We ran LDA (VWN) on TaW2N3 (R32) and found that its average DOS within approximately ±0.2 eV of the Fermi level is 0.464 states/eV per atom.
We ran PET-OMat-S (machine-learned potential) on Pd3W2Nb (P4/mmm) and found that its K0 is 213 GPa.
When SrKSb (P4/nmm) (same cell size and shape as KCaSb) is calculated with hybrid DFT (HSE06), the computed band gap Eg is 1.92 eV.
When Ca2MgSe3 (P-3m1) is calculated with DFT (r2SCAN), the K0 is 56 GPa.
When ordered AlAs0.2Sb0.8 (Imm2) (under 0.5 GPa pressure) is calculated with hybrid DFT (HSE06), the computed smallest valence-to-conduction band gap at the same k-point is 1.568 eV.
We ran DFT-PBEsol on PtTiSi (P63mc) and found that its average DOS within approximately ±0.2 eV of the Fermi level is 0.336 states/eV per atom, its Voigt–Reuss–Hill shear modulus is 75.71 GPa, its Hill-averaged Young's modulus is 198.8 GPa, its energy relative to the Pnma phase is 91.74 meV atom⁻¹, its VRH Poisson's ratio is 0.313 and its longitudinal acoustic velocity (polycrystalline average) is 5.277 km s⁻¹.
When AlAgO2 (I-42d) is calculated with DFT (r2SCAN), the crystal density is 5.473 g/cc, the avg. NN distance rNN is 1.920 Å, the cell length a is 4.980 Å, the c is 8.164 Å and the mean distance between the oxygen site and the 4 closest atoms is 2.080 Å.
When Sc4P3S (Pm-3m) is calculated with PET-OMAD-S (machine-learned potential), the Voigt–Reuss–Hill shear modulus is 65.01 GPa, the Hill-averaged Young's modulus is 161.2 GPa, the maximum zone-centre phonon frequency ω_max of the modelled cell is 343.5 cm^-1, the enthalpy of mixing ΔH_mix from the Fm-3m end members ScS and ScP is -46.81 meV atom⁻¹, the VRH Poisson's ratio is 0.240 and the longitudinal acoustic velocity (polycrystalline average) is 7.313 km s⁻¹.